Simulation summary

At the r2SCAN+U level, MnCr₂Ti₃P₆O₂₄ [P1] shows an electron mass 8° off the [101] direction of 20 mₑ.

At the r2SCAN meta-GGA level, ZnRh [C2/m] shows a plasma frequency of 5.20 eV, a Fermi velocity vF (rms) of 6.00 ×10⁵ m/s, a ρ·λ of 11.9 ×10⁻¹⁶ Ω m², a plasma frequency along the direction where it is lowest of 3.68 eV, a largest intraband plasma frequency of 5.89 eV and a ρλ along the most favorable axis of 9.10 ×10⁻¹⁶ Ω m².